Simulation summary

According to HSE06 on r2SCAN geometries, a Zn atom (bonded to 5 O at 1.94 to 2.49 Å) in a-InGaZnO4 (low density, 5.53 g/cc) (sample 6, generated by quenching, no defect introduced) (remark: such values missed their lab check; a learned potential made the glass) has an electric quadrupole interaction constant C_Q(⁶⁷Zn) of -18.3 MHz.